Task: estimate the LDA result for Sn2ZrPbO6 (space group P4mm) (at 7.5 GPa).
Answer: orientationally averaged effective hole mass (harmonic average) 0.704 mₑ

Q: What does r²SCAN give for Gd2Sn2O7 (space group Fd-3m) (+5.4% shear strain between [110] and [001])?
A: The net magnetic moment μ is 1.27 μB per atom.

Q: What does r2SCANh give for C12H8AuN5O3 (space group C2) (+1.5% biaxial strain in the (001) plane)?
A: The calculated band-gap energy is 2.24 eV.

Q: What does HSE06 give for CoTeBr (space group No. 156)?
A: The calculated band-gap energy is 1.55 eV.

Task: estimate the PET-OMat-S (machine-learned potential) result for ordered CuIn₀.₅Ga₀.₅Te₂ (space group No. 121).
Answer: compression modulus 45 GPa

Q: What does r2SCAN50 give for Zn₃Mg₃S₄Se₂ (space group No. 156) (uniaxial strain ∥ [11̄00]: -1%)?
A: The calculated band-gap energy is 5.68 eV.

Task: estimate the HSE06 result for ordered Cs₀.₂₅Rb₀.₂₅K₀.₅SrBi (space group No. 107) ((001)-plane biaxial strain: +0.8%).
Answer: calculated band-gap energy 1.08 eV

Q: What does r²SCAN give for ordered Sn₀.₆Si₀.₄ (space group No. 166) ((0001)-plane biaxial strain: +2%)?
A: The density of states within about 0.2 eV of the Fermi energy is 0.029 states/eV per atom, the strain energy is 8.973 meV/atom and the mean in-plane normal stress in the tension-positive convention is 2.434 GPa.

Measurements on unstrained PtNb (phase not stated) find a band gap of 0 eV (a metal, no gap).
Q: What does r²SCAN give for AuCd-type PtNb (+1.5% [001]/[100] shear strain)?
A: The calculated band-gap energy is 0.00 eV.

Task: estimate the HSEsol result for ZnCu₂Si₂ (space group No. 12) ((001)-plane biaxial strain: -2%) (remark: doubtful).
Answer: strain energy 7.206 meV/atom

Task: estimate the revTPSS result for Na₃TeF (space group No. 221) (+1.5% equibiaxial strain in (001), other strain components zero).
Answer: calculated direct band gap 2.591 eV

Q: What does r²SCAN give for Al₃Sb₂As (space group No. 63) (uniaxial strain ∥ [001]: -1.2%)?
A: The unit-cell parameter a is 12.13 Å, the cell length b is 6.948 Å, the unit-cell parameter c is 6.130 Å, the mass density is 5.135 g cm⁻³, the mean nearest-neighbour distance is 2.698 Å and the shortest center-to-vertex distance in the As coordination polyhedron is 2.603 Å.